First-principles data

α-cristobalite SiO2(101) surface with 4.9 single silanol groups per nm², N atom (in a molecule with no bond to the surface; bonded to 3 H; accepting an H bond from O, donating an H bond to O) of intact adsorbed NH3, 0.61 nm⁻² coverage | PBEsol ΔSCF on r²SCAN+rVV10 geometries (remark: its lab check passed, but had no case like this) | N 1s binding energy (referenced to the vacuum level of the adsorbate-free surface, calibrated to one measured line) 405.80 eV
amorphous InGaZnO4 with a low mass density of 4.75 g cm⁻³, Ga atom (neighbours O at 1.80, 1.86 and 1.88 Å; nearest metal Zn at 2.79 Å; 1.78 Å from the defect) with the most spin in its sphere at an O vacancy (charge +1; the missing O was bonded to 2 In and 1 Ga; nearest metals Ga at 1.8 Å, In at 2.3 Å, In at 2.6 Å, Zn at 2.7 Å and Ga at 3.1 Å) | DFT (r2SCAN) (remark: not checked against measurements; a learned potential made the glass; this method's Ga and In couplings were 30 to 70% too small in two measured radicals; the isotropic part lacks core polarization; this form is never the stable one in HSE06) | isotropic hyperfine coupling a_iso of gallium-69 1758 MHz | smallest-magnitude principal component of the ⁶⁹Ga HFC tensor 1692 MHz | principal ⁶⁹Ga hyperfine coupling constant of intermediate magnitude 1694 MHz | largest-magnitude principal value of the ⁶⁹Ga hyperfine tensor 1887 MHz